Relaxed structures from a DFT study of interstitial O near the interface of amorphous Al2O3 on amorphous In3GaZn2O8

They can include metastable forms and reference structures, such as a clean host or a free molecule. Learned potentials proposed many of the starting structures, and made any amorphous part.

A periodic cell (Al52Ga10In30O159Zn20), relaxed in r2SCAN:
271
Lattice="11 0 0 0 11 0 0 0 26.1985" pbc="T T T"
O 7.545 9.481 0.248
O 0.339 10.073 0.205
In 8.234 3.527 0.411
In 2.559 3.748 0.65
O 5.541 7.17 0.622
Zn 6.955 0.249 0.821
Zn 3.609 0.343 0.784
O 9.231 5.188 1.009
Ga 5.732 5.281 1.05
In 3.467 7.461 1.099
In 9.4 9.111 1.086
O 5.985 3.199 1.155
O 1.317 7.737 1.153
O 3.857 5.223 1.418
In 0.096 6.032 1.43
Zn 0.048 2.42 1.63
O 9.18 2.242 1.712
O 3.279 9.676 1.737
O 3.301 2.043 1.914
Zn 1.344 9.724 1.955
O 1.042 3.976 2.272
O 5.858 0.116 2.429
O 9.454 7.493 2.412
O 0.87 0.791 2.561
O 8.86 10.527 2.568
Zn 8.466 5.731 2.72
In 5.339 2.125 2.798
O 6.534 5.642 2.753
O 3.938 7.266 3.162
Zn 4.133 5.197 3.421
Ga 10.331 0.093 3.513
Ga 2.345 1.544 3.47
Zn 8.876 2.736 3.537
O 0.58 6.513 3.615
O 0.252 9.441 3.629
In 4.292 9.457 3.568
O 7.169 1.973 3.938
O 9.451 4.512 4.015
Ga 10.203 7.737 4.123
In 7.273 10.703 4.147
O 4.722 3.535 4.203
O 6.164 8.923 4.201
O 3.559 0.376 4.266
In 0.659 4.436 4.319
Zn 2.321 7.126 4.296
O 10.057 1.512 4.599
In 6.431 6.891 4.577
O 2.665 5.293 4.826
O 1.783 2.583 4.881
O 8.553 7.135 5.013
O 2.959 8.725 5.218
Zn 1.192 9.494 5.372
In 6.324 2.883 5.628
O 8.864 10.165 5.558
O 6.865 5 5.68
O 10.862 8.101 5.898
Zn 4.315 0.506 6.04
O 6.349 0.487 5.972
In 8.973 4.994 6.067
In 3.158 3.897 6.195
O 0.124 4.846 6.308
O 5.16 6.929 6.266
In 9.179 1.045 6.466
Zn 1.194 1.593 6.514
O 4.526 2.377 6.607
O 8.147 2.951 6.735
In 8.895 8.415 6.848
O 1.202 10.662 6.856
Zn 0.403 6.571 7.068
In 3.901 8.266 7.121
Zn 5.875 5.483 7.316
O 10.632 1.984 7.51
O 4.303 10.308 7.603
O 2.136 2.84 7.726
O 9.38 6.431 7.654
O 1.805 7.766 7.856
O 7.173 8.735 7.976
In 6.439 10.757 7.987
O 4.188 4.715 8.071
Ga 0.953 9.476 8.211
O 8.372 0.54 8.363
In 4.005 2.544 8.698
In 7.794 2.762 8.839
O 10.194 9.161 8.78
O 5.959 1.709 8.896
O 6.848 4.815 8.903
In 0.395 3.022 9.095
Zn 8.658 5.59 9.249
O 4.382 8.046 9.237
O 9.455 3.839 9.681
Zn 2.315 7.496 9.794
O 1.826 9.654 9.837
In 6.582 8.173 9.913
In 3.964 10.113 9.868
O 3.267 1.079 9.998
In 4.862 5.18 10.047
In 9.292 0.057 10.146
O 6.088 10.219 10.176
Ga 10.185 8.047 10.328
O 10.866 1.342 10.37
O 1.866 3.728 10.374
O 8.529 7.203 10.39
O 0.56 6.9 10.584
Zn 1.504 0.436 10.661
O 4.658 3.231 10.718
Zn 5.974 1.593 10.904
O 7.97 1.642 10.85
O 3.234 6.292 11.027
O 6.042 6.493 11.13
O 9.871 9.507 11.505
Ga 3.021 2.74 11.558
In 9.237 2.921 11.837
In 1.458 5.309 11.814
O 3.748 9.534 12.005
Zn 7.902 6.378 12.113
O 2.122 1.284 12.317
O 10.832 4.029 12.349
In 4.504 7.473 12.267
O 7.956 4.522 12.545
O 6.263 8.563 12.649
O 5.349 1.22 12.686
O 2.908 4.073 12.837
Zn 5.542 10.338 12.806
O 10.035 1.369 13.265
Ga 9.921 8.964 13.288
O 8.717 7.549 13.478
Ga 0.848 1.42 13.591
In 2.454 9.45 13.623
O 0.625 8.379 13.707
O 0.901 5.684 13.962
O 3.406 7.477 13.963
Al 10.92 4.266 14.067
Ga 5.948 2.075 14.175
O 5.703 3.913 14.2
Al 7.559 4.239 14.244
Zn 3.872 4.52 14.328
O 7.763 2.433 14.401
In 7.127 8.446 14.565
O 1.305 10.94 14.584
O 0.891 2.922 14.662
O 6.404 10.412 14.66
O 9.416 9.914 14.813
Al 0.749 7.09 14.926
O 9.427 4.558 14.957
In 9.157 1.065 15.184
O 7.261 5.709 15.335
O 3.06 9.304 15.678
Al 3.644 7.599 15.813
O 5.464 1.605 15.93
O 4.033 5.743 15.892
Al 8.953 5.992 15.946
O 10.217 7.257 15.853
O 5.602 7.65 15.925
O 1.917 6.875 16.198
Al 1.933 10.528 16.245
Al 6.219 0.035 16.272
O 3.165 1.026 16.252
O 2.921 3.541 16.312
Al 9.775 8.966 16.306
Al 1.141 2.79 16.401
Al 5.748 5.797 16.382
O 8.082 8.412 16.612
O 10.374 2.122 16.651
Al 2.382 5.218 16.717
O 7.902 0.346 16.806
Al 4.432 2.713 16.913
O 0.311 9.745 16.923
O 1.848 1.238 16.962
O 0.598 4.366 17.079
O 5.664 4.121 17.21
Al 9.727 3.584 17.434
O 5.509 9.841 17.363
O 8.831 5.149 17.506
Al 6.515 8.249 17.467
O 8.013 2.867 17.839
O 3.838 7.779 17.862
O 6.57 6.383 17.957
Al 7.195 4.423 18.106
O 2.588 10.332 18.182
Al 7.909 1.212 18.348
Al 4.082 9.443 18.311
O 4.139 2.026 18.515
O 2.527 5.341 18.471
Al 0.821 9.659 18.658
Al 2.493 1.169 18.884
O 1.403 2.617 18.929
Al 2.698 7.005 18.958
Al 1.085 4.414 19.1
O 6.448 0.615 19.16
O 10.145 3.516 19.211
O 1.314 8.043 19.164
O 6.786 8.547 19.229
O 10.139 9.133 19.272
O 9.322 0.905 19.387
O 0 5.786 19.444
O 0.803 0.251 19.582
Al 10.851 1.899 19.605
Al 7.173 6.816 19.674
O 7.462 4.763 19.863
Al 10.637 7.472 19.905
Al 5.059 1.567 19.995
Al 9.393 5.072 19.963
O 8.886 6.843 20.028
O 4.498 9.407 20.122
Al 6.351 10.012 20.274
Al 9.457 10.373 20.279
O 3.312 0.919 20.511
O 3.395 6.825 20.567
O 1.787 4.373 20.937
O 5.895 6.418 20.866
O 5.893 2.86 20.981
O 7.943 10.224 21.064
O 0.391 1.927 21.338
Al 6.106 4.665 21.318
Al 4.8 7.799 21.287
O 5.554 0.387 21.392
Al 0.935 0.218 21.51
Al 3.771 10.477 21.524
O 9.806 4.669 21.64
O 0.121 7.452 21.622
O 2.041 9.838 21.56
Al 2.915 5.54 21.665
O 10.385 10.431 21.756
O 6.134 8.815 21.958
Al 1.342 3.135 22.113
O 4.332 4.602 22.21
Al 6.486 1.7 22.315
Al 1.664 8.184 22.395
Al 0.084 5.784 22.532
O 3.61 8.329 22.581
O 8.147 2.31 22.696
Al 7.516 9.597 22.655
O 7.149 4.877 22.83
O 1.864 6.351 22.831
O 2.731 2.449 23.028
Al 8.787 4.117 22.982
O 3.96 10.939 23.321
O 0.609 4.086 23.354
Al 10.402 10.007 23.45
O 1.006 0.432 23.456
Al 4.119 3.428 23.522
O 8.932 8.914 23.48
O 7 0.101 23.57
O 5.561 2.407 23.694
O 9.783 5.906 23.777
Al 2.636 0.894 23.904
O 0.7 8.82 23.866
O 4.955 6.447 24.079
Al 6.504 5.774 24.237
Al 4.104 7.924 24.211
Al 8.528 1.528 24.269
Al 9.2 7.392 24.43
Al 5.391 10.812 24.367
O 9.808 0.336 24.577
O 9.312 3.374 24.607
O 5.353 9.106 24.823
O 7.506 7.122 24.851
Al 0.038 3.87 24.982
O 3.986 3.402 25.306
O 2.779 8.063 25.345
Al 0.512 0.617 25.37
O 2.331 0.648 25.58
Al 5.662 2.595 25.598
O 6.557 4.614 25.575
Al 0.983 8.415 25.626
O 7.439 1.793 25.658
O 5.169 0.775 25.843
O 10.224 7.78 25.805
Al 6.512 8.223 25.838
O 0.427 2.343 25.864
O 1 4.967 25.979

A periodic cell (Al52Ga10In30O159Zn20, charge -1, net moment 1 μB), relaxed in r2SCAN:
271
Lattice="11 0 0 0 11 0 0 0 26.1985" pbc="T T T"
O 0.371 10.124 0.208
In 8.287 3.509 0.327
O 7.537 9.452 0.261
In 2.537 3.749 0.617
O 5.566 7.12 0.611
Zn 6.913 0.209 0.843
Zn 3.576 0.368 0.782
O 9.26 5.182 0.99
Ga 5.733 5.231 1.055
In 3.492 7.455 1.109
In 9.401 9.145 1.119
O 5.958 3.179 1.15
O 1.346 7.772 1.184
O 3.852 5.212 1.415
In 0.107 6.069 1.438
Zn 0.029 2.47 1.604
O 9.161 2.262 1.71
O 3.284 9.696 1.735
O 3.287 2.062 1.913
Zn 1.347 9.754 1.964
O 1.04 3.996 2.279
O 9.432 7.502 2.426
O 5.835 0.114 2.454
O 0.854 0.831 2.556
O 8.839 10.56 2.573
Zn 8.464 5.721 2.686
In 5.321 2.129 2.805
O 6.536 5.623 2.752
O 3.952 7.274 3.167
Zn 4.11 5.193 3.416
Ga 10.322 0.134 3.502
Ga 2.326 1.581 3.469
Zn 8.847 2.762 3.529
O 0.573 6.538 3.618
O 0.228 9.473 3.622
In 4.292 9.488 3.568
O 7.151 1.986 3.943
O 9.436 4.531 4.015
Ga 10.182 7.747 4.133
O 4.707 3.542 4.203
O 6.16 8.932 4.201
In 7.261 10.719 4.17
O 3.538 0.406 4.264
In 0.644 4.456 4.317
Zn 2.32 7.146 4.291
O 10.03 1.538 4.598
In 6.42 6.895 4.565
O 2.655 5.313 4.824
O 1.766 2.609 4.888
O 8.535 7.155 5.03
O 2.947 8.752 5.204
Zn 1.175 9.517 5.364
In 6.302 2.9 5.634
O 8.842 10.189 5.576
O 6.848 5.016 5.681
O 10.849 8.124 5.895
Zn 4.28 0.535 6.046
O 6.314 0.508 5.971
In 8.957 5.011 6.071
In 3.132 3.933 6.216
O 0.113 4.878 6.301
O 5.143 6.947 6.255
In 9.173 1.07 6.475
Zn 1.179 1.621 6.522
O 4.499 2.405 6.612
O 8.124 2.969 6.736
O 1.177 10.689 6.848
In 8.88 8.434 6.86
Zn 0.387 6.597 7.074
In 3.893 8.289 7.116
Zn 5.86 5.51 7.319
O 10.613 2.045 7.497
O 4.28 10.331 7.599
O 2.116 2.862 7.736
O 9.367 6.446 7.657
O 1.799 7.79 7.843
O 7.149 8.76 7.974
In 6.419 10.783 7.983
O 4.166 4.749 8.07
Ga 0.944 9.498 8.204
O 8.357 0.56 8.365
In 3.982 2.569 8.71
In 7.781 2.79 8.847
O 10.184 9.171 8.753
O 5.944 1.739 8.883
O 6.831 4.84 8.9
In 0.372 3.037 9.119
O 4.372 8.072 9.229
Zn 8.643 5.608 9.262
O 9.437 3.858 9.688
Zn 2.302 7.525 9.795
O 1.814 9.661 9.833
In 6.565 8.208 9.92
In 3.95 10.125 9.881
O 3.261 1.086 9.999
In 4.836 5.211 10.053
In 9.268 0.08 10.158
O 6.074 10.257 10.165
O 10.865 1.329 10.334
Ga 10.175 8.068 10.307
O 1.874 3.751 10.361
O 8.511 7.241 10.37
O 0.535 6.898 10.537
Zn 1.499 0.442 10.674
O 4.636 3.259 10.709
O 7.95 1.665 10.85
Zn 5.95 1.592 10.885
O 3.22 6.335 11.035
O 6.025 6.523 11.12
O 9.879 9.526 11.484
Ga 3.009 2.766 11.582
In 1.439 5.325 11.79
In 9.185 2.929 11.898
O 3.74 9.553 12.024
Zn 7.885 6.453 12.112
O 2.072 1.325 12.311
O 10.857 3.96 12.331
In 4.511 7.495 12.294
O 7.963 4.593 12.506
O 6.271 8.592 12.643
O 5.289 1.279 12.655
O 2.908 4.116 12.839
Zn 5.499 10.379 12.836
O 9.981 1.352 13.283
Ga 9.953 8.986 13.274
O 8.726 7.594 13.459
Ga 0.794 1.429 13.597
O 0.661 8.42 13.684
In 2.501 9.512 13.702
O 0.851 5.732 13.87
Al 10.937 4.272 14.041
O 3.449 7.5 14.006
Ga 5.896 2.192 14.108
O 5.712 4.036 14.128
Al 7.564 4.315 14.207
O 7.727 2.499 14.299
Zn 3.866 4.568 14.34
O 1.352 0.005 14.609
In 7.173 8.536 14.572
O 6.423 10.484 14.595
O 0.897 2.938 14.666
O 9.402 9.916 14.792
O 9.434 4.59 14.892
Al 0.787 7.111 14.894
In 8.974 1.037 15.179
O 7.299 5.756 15.339
O 3.901 10.949 15.638
O 10.248 7.268 15.82
O 2.748 9.08 15.791
O 5.366 1.798 15.859
O 4.094 5.733 15.939
Al 9.001 5.991 15.926
Al 3.624 7.523 15.868
O 5.63 7.706 15.95
Al 5.765 0.043 16.137
O 1.901 6.709 16.173
O 2.992 3.5 16.252
Al 9.818 8.98 16.286
Al 2.067 10.654 16.268
Al 1.105 2.641 16.394
Al 5.814 5.891 16.402
O 10.279 2.099 16.589
O 8.131 8.457 16.617
O 7.625 0.407 16.721
Al 2.371 5.108 16.741
Al 4.543 2.925 16.947
O 0.271 9.773 16.943
O 1.863 1.224 17.022
O 0.635 4.235 17.133
O 5.739 4.229 17.255
O 5.506 9.821 17.44
Al 9.729 3.528 17.47
O 8.886 5.124 17.479
Al 6.589 8.328 17.489
O 8.002 2.862 17.886
O 3.833 7.721 17.883
O 6.663 6.444 17.975
Al 7.272 4.459 18.125
O 2.62 10.304 18.205
Al 7.848 1.169 18.283
O 4.198 2.039 18.426
Al 4.082 9.381 18.359
O 2.542 5.278 18.491
Al 0.817 9.64 18.631
Al 2.506 1.178 18.754
Al 2.69 6.95 18.967
O 1.427 2.589 19.06
Al 1.09 4.361 19.123
O 6.45 0.593 19.222
O 1.322 8.014 19.152
O 9.296 0.857 19.33
O 10.138 3.477 19.258
O 6.859 8.578 19.267
O 10.147 9.084 19.307
O 0.01 5.745 19.473
O 0.769 0.196 19.615
Al 10.851 1.844 19.616
Al 7.218 6.848 19.695
Al 5.053 1.548 19.938
O 7.498 4.758 19.887
Al 10.67 7.447 19.928
Al 9.419 5.048 20.038
O 8.919 6.819 20.099
O 4.525 9.366 20.163
Al 6.377 10.015 20.305
Al 9.462 10.35 20.273
O 3.365 0.889 20.41
O 3.406 6.803 20.574
O 5.878 2.859 20.938
O 5.913 6.415 20.856
O 1.779 4.38 20.972
O 7.961 10.232 21.114
Al 6.106 4.667 21.294
Al 4.812 7.789 21.298
O 5.546 0.372 21.438
O 0.354 1.889 21.376
Al 0.916 0.179 21.491
Al 3.782 10.495 21.508
O 0.195 7.405 21.636
O 2.07 9.845 21.595
O 9.786 4.659 21.739
Al 2.935 5.524 21.679
O 10.385 10.382 21.771
O 6.166 8.774 21.988
Al 1.351 3.095 22.103
O 4.35 4.575 22.203
Al 6.425 1.722 22.255
Al 1.709 8.162 22.424
Al 0.173 5.755 22.583
O 3.633 8.299 22.6
O 8.114 2.168 22.7
Al 7.563 9.518 22.671
O 7.156 4.8 22.812
Al 8.72 3.899 22.924
O 1.942 6.34 22.878
O 2.758 2.383 22.975
O 3.949 10.902 23.343
O 0.695 4.064 23.361
O 0.978 0.4 23.491
Al 4.114 3.393 23.506
O 8.986 8.866 23.499
Al 10.454 9.988 23.471
O 5.563 2.373 23.682
O 7.032 10.985 23.659
Al 2.619 0.864 23.903
O 0.739 8.795 23.891
O 10.097 5.962 23.971
O 5.01 6.413 24.069
Al 8.345 1.236 24.242
Al 6.551 5.722 24.229
Al 4.122 7.866 24.221
Al 5.375 10.748 24.386
Al 9.287 7.378 24.486
O 9.781 0.288 24.597
O 9.279 3.491 24.572
O 7.572 7.065 24.846
O 5.364 9.048 24.839
Al 10.975 4.057 24.944
O 3.986 3.389 25.285
Al 0.478 0.695 25.374
O 2.807 8.046 25.365
O 2.308 0.756 25.592
Al 5.656 2.579 25.601
O 6.564 4.563 25.566
O 7.424 1.754 25.662
Al 1.012 8.44 25.657
O 5.157 0.745 25.841
O 0.356 2.438 25.836
Al 6.546 8.165 25.829
O 10.242 7.839 25.885
O 1.035 5.029 25.996

A periodic cell (Al52Ga10In30O159Zn20, net moment 2 μB), relaxed in r2SCAN:
271
Lattice="11 0 0 0 11 0 0 0 26.1985" pbc="T T T"
O 7.543 9.482 0.249
O 0.339 10.075 0.21
In 8.238 3.525 0.407
O 5.542 7.168 0.628
In 2.556 3.746 0.65
Zn 6.949 0.247 0.82
Zn 3.609 0.341 0.783
O 9.229 5.187 1.01
Ga 5.73 5.277 1.054
In 3.466 7.457 1.106
In 9.398 9.115 1.088
O 5.979 3.197 1.156
O 1.317 7.738 1.161
O 3.854 5.221 1.421
In 0.093 6.033 1.427
Zn 0.046 2.418 1.633
O 9.178 2.241 1.713
O 3.277 9.675 1.74
O 3.296 2.04 1.915
Zn 1.342 9.727 1.958
O 1.041 3.973 2.273
O 5.853 0.116 2.429
O 9.447 7.494 2.409
O 0.865 0.79 2.568
O 8.853 10.53 2.569
Zn 8.462 5.73 2.719
In 5.334 2.125 2.799
O 6.53 5.636 2.757
O 3.937 7.263 3.166
Zn 4.127 5.192 3.426
Ga 10.323 0.094 3.518
Ga 2.342 1.545 3.473
Zn 8.869 2.735 3.537
O 0.572 6.509 3.613
O 0.24 9.439 3.623
In 4.288 9.457 3.57
O 7.163 1.973 3.941
O 9.444 4.51 4.015
Ga 10.196 7.734 4.12
In 7.266 10.703 4.148
O 4.716 3.531 4.208
O 6.158 8.924 4.209
O 3.555 0.376 4.268
In 0.653 4.432 4.318
Zn 2.313 7.122 4.291
O 10.051 1.514 4.604
In 6.422 6.887 4.575
O 2.656 5.29 4.829
O 1.779 2.582 4.886
O 8.546 7.131 5.01
O 2.946 8.723 5.211
Zn 1.182 9.494 5.36
In 6.319 2.881 5.633
O 8.858 10.168 5.557
O 6.861 4.997 5.688
O 10.855 8.097 5.895
Zn 4.307 0.51 6.043
O 6.341 0.492 5.975
In 8.967 4.991 6.066
In 3.15 3.898 6.202
O 5.135 6.908 6.248
O 0.117 4.84 6.308
In 9.175 1.045 6.472
Zn 1.183 1.597 6.518
O 4.52 2.379 6.616
O 8.14 2.951 6.746
In 8.888 8.412 6.84
O 1.168 10.664 6.841
Zn 0.397 6.564 7.066
In 3.884 8.249 7.108
Zn 5.864 5.482 7.32
O 10.623 1.986 7.522
O 4.291 10.297 7.592
O 2.13 2.838 7.735
O 9.374 6.428 7.652
O 1.788 7.758 7.858
O 7.153 8.722 7.945
In 6.433 10.754 7.983
O 4.18 4.717 8.083
Ga 0.927 9.468 8.189
O 8.365 0.538 8.367
In 4.003 2.551 8.709
In 7.79 2.77 8.848
O 10.172 9.153 8.774
O 5.957 1.713 8.904
O 6.838 4.832 8.92
In 0.392 3.019 9.103
Zn 8.655 5.596 9.25
O 4.372 8.007 9.207
O 9.454 3.849 9.702
Zn 2.298 7.511 9.812
O 1.803 9.664 9.802
In 3.949 10.101 9.832
In 6.559 8.159 9.877
O 3.273 1.082 10.013
In 9.288 0.065 10.15
In 4.847 5.203 10.06
O 6.075 10.199 10.143
Ga 10.171 8.049 10.326
O 10.865 1.345 10.387
O 1.856 3.725 10.39
O 8.511 7.207 10.393
O 0.544 6.901 10.602
Zn 1.505 0.43 10.661
O 4.652 3.247 10.724
Zn 5.977 1.6 10.905
O 7.973 1.658 10.855
O 3.215 6.296 11.051
O 6.025 6.525 11.164
O 9.871 9.515 11.503
Ga 3.02 2.735 11.567
In 9.242 2.937 11.849
In 1.442 5.3 11.83
O 3.664 9.469 11.896
Zn 7.887 6.38 12.119
O 2.112 1.275 12.33
In 4.47 7.482 12.298
O 10.855 3.997 12.411
O 7.961 4.528 12.581
O 5.363 1.258 12.685
O 6.177 8.627 12.735
O 2.904 4.067 12.852
Zn 5.357 10.36 12.856
O 10.016 1.398 13.297
Ga 9.914 8.976 13.285
O 8.687 7.58 13.467
Ga 0.834 1.449 13.598
In 2.459 9.508 13.614
O 0.621 8.408 13.723
O 0.904 5.684 13.992
O 3.39 7.579 14.02
Al 10.957 4.238 14.135
Ga 5.9 2.071 14.223
O 5.688 3.918 14.242
Al 7.537 4.231 14.27
Zn 3.844 4.47 14.374
O 7.715 2.431 14.462
O 4.133 10.709 14.534
In 7.119 8.487 14.577
O 1.283 10.959 14.595
O 0.928 2.896 14.73
O 6.429 10.505 14.729
O 9.386 9.93 14.809
Al 0.753 7.109 14.928
O 9.442 4.521 15.005
In 9.139 1.086 15.214
O 7.276 5.728 15.345
O 10.202 7.276 15.841
O 2.951 9.322 15.831
O 4.044 5.767 15.9
Al 8.972 5.984 15.943
Al 3.626 7.608 15.857
O 5.596 7.7 15.946
O 5.338 1.661 15.995
O 1.904 6.875 16.218
O 3.003 3.532 16.292
Al 9.745 8.976 16.302
Al 1.761 10.561 16.286
Al 6.138 0.114 16.357
Al 5.766 5.872 16.393
Al 1.214 2.658 16.486
O 8.059 8.475 16.613
O 10.38 2.079 16.687
Al 2.36 5.194 16.705
O 7.846 0.397 16.82
O 2.034 1.165 16.906
Al 4.54 2.909 16.987
O 0.638 4.322 17.046
O 0.243 9.755 16.964
O 5.725 4.224 17.249
Al 9.773 3.595 17.405
O 5.462 9.865 17.399
O 8.885 5.18 17.521
Al 6.518 8.3 17.492
O 8.031 2.908 17.831
O 3.841 7.755 17.881
O 6.619 6.443 17.965
Al 7.263 4.484 18.119
O 2.562 10.291 18.26
Al 7.909 1.256 18.362
Al 4.051 9.418 18.35
O 4.184 2.069 18.476
O 2.534 5.317 18.459
Al 2.526 1.166 18.738
Al 0.81 9.652 18.702
O 1.414 2.601 18.854
Al 2.685 6.978 18.962
Al 1.091 4.396 19.103
O 6.445 0.642 19.16
O 10.179 3.522 19.198
O 1.306 8.025 19.167
O 6.807 8.588 19.246
O 10.131 9.124 19.306
O 9.306 0.927 19.397
O 0.02 5.784 19.456
O 0.75 0.237 19.596
Al 10.867 1.886 19.573
Al 7.192 6.856 19.693
O 7.485 4.779 19.875
Al 10.642 7.469 19.923
Al 5.054 1.589 19.982
Al 9.415 5.071 19.972
O 8.902 6.844 20.048
O 4.504 9.399 20.146
Al 6.353 10.037 20.29
Al 9.459 10.393 20.287
O 3.328 0.926 20.426
O 3.398 6.818 20.565
O 1.809 4.354 20.924
O 5.904 6.436 20.866
O 5.896 2.878 20.974
O 7.942 10.251 21.078
O 0.405 1.938 21.312
Al 6.114 4.682 21.32
Al 4.797 7.809 21.3
O 5.548 0.409 21.391
Al 0.922 0.224 21.498
Al 3.765 10.52 21.492
O 9.817 4.665 21.648
O 0.128 7.456 21.638
O 2.048 9.856 21.562
Al 2.918 5.536 21.665
O 10.377 10.439 21.772
O 6.137 8.824 21.975
Al 1.35 3.131 22.109
O 4.34 4.61 22.213
Al 6.484 1.718 22.308
Al 1.673 8.186 22.404
Al 0.088 5.784 22.544
O 3.598 8.304 22.594
O 8.146 2.311 22.697
Al 7.524 9.602 22.663
O 7.157 4.882 22.832
O 1.864 6.338 22.831
O 2.743 2.441 23.016
Al 8.791 4.111 22.985
O 3.959 10.939 23.305
O 0.619 4.078 23.355
O 0.998 0.446 23.456
Al 4.121 3.431 23.522
O 8.937 8.912 23.487
Al 10.407 10.008 23.459
O 7.005 0.105 23.578
O 5.564 2.415 23.693
O 9.789 5.904 23.787
Al 2.634 0.889 23.898
O 0.71 8.827 23.873
O 4.96 6.442 24.093
Al 6.51 5.772 24.243
Al 4.104 7.915 24.22
Al 8.513 1.511 24.267
Al 9.202 7.391 24.436
Al 5.387 10.809 24.36
O 9.805 0.334 24.587
O 9.315 3.371 24.609
O 5.348 9.104 24.827
O 7.509 7.121 24.857
Al 0.041 3.866 24.982
O 3.982 3.401 25.305
Al 0.513 0.619 25.371
O 2.779 8.054 25.354
O 2.333 0.638 25.575
Al 5.66 2.594 25.599
O 6.56 4.609 25.579
Al 0.985 8.416 25.633
O 7.435 1.792 25.661
O 5.165 0.773 25.836
O 10.227 7.781 25.81
Al 6.51 8.222 25.841
O 0.436 2.344 25.87
O 0.999 4.967 25.98
